Sr on Ge(111) | r2SCAN | interface energy -2.24 J/m²
Ti₃MoN (Pm3̄m, cubic), (310)-oriented surface | r2SCAN | surface energy 2.35 J/m²
Ti₆O(101̄0) (P3̄1c)/boron arsenide (110) (F4̄3m) | r²SCAN+rVV10 | shortest film–substrate distance 2.21 Å | interface dipole Δ -1.58 eV
Sc₃Bi (Pm3̄m, cubic) | r²SCAN+rVV10 | largest atomic magnetic moment 0.82 μ_B | volume magnetization μ_0M 0.42 T | magnitude of the spin polarization at the Fermi level 42 % | magnetic energy difference ΔE = E_other − E_FM (lowest-energy other order) 51 meV per magnetic atom